First-principles data

Compound, Symmetry, Theory, Result
Cu2Ti3V(PO4)6, P1, HSE06, max abs(m) in V atomic spheres 1.49 Bohr magnetons; max abs(m) in Cu atomic spheres 0.59 Bohr magnetons
K2Cu(SO4)Cl2, Pnma, HSE06, max abs(m) in Cu atomic spheres 0.70 Bohr magnetons
ZnFeSi4O10, P4/ncc, HSE06, max abs(m) in Fe atomic spheres 3.49 Bohr magnetons
Li2CaMoCl8, P-1, HSE06, max abs(m) in Mo atomic spheres 1.39 Bohr magnetons
CoGaRhO4, P4122, HSE06, max abs(m) in Co atomic spheres 2.53 Bohr magnetons
Mg30NiMnO32, P4/mmm, HSE06, max abs(m) in Mn atomic spheres 4.21 Bohr magnetons; max abs(m) in Ni atomic spheres 1.71 Bohr magnetons
Ba2Ni(BO3)2, R-3m, HSE06, max abs(m) in Ni atomic spheres 1.76 Bohr magnetons
Na2Fe2Cl7, P21, HSE06, max abs(m) in Fe atomic spheres 3.92 Bohr magnetons; max abs(m) in Cl atomic spheres 0.17 Bohr magnetons